formula & case & functional & remark & Ni 2p3/2 binding energy shift relative to the substrate peak [eV] \\
\hline
bare NiSi(010), in the setting Pnma, whose b is the shortest axis & surface Ni atom (bonded to H and 5 Si, and to Si of the adsorbate; 0.2 Å above the adsorbate-free surface's top heavy atom) beside intact adsorbed SiH2(NEt2)2, coverage 0.44 per nm² & RPBE ΔSCF on r2SCAN+rVV10 geometries & its lab check passed, but had no case like this; the thin slab distorts; the surface is metastable, as it has a lower form & -0.50 \\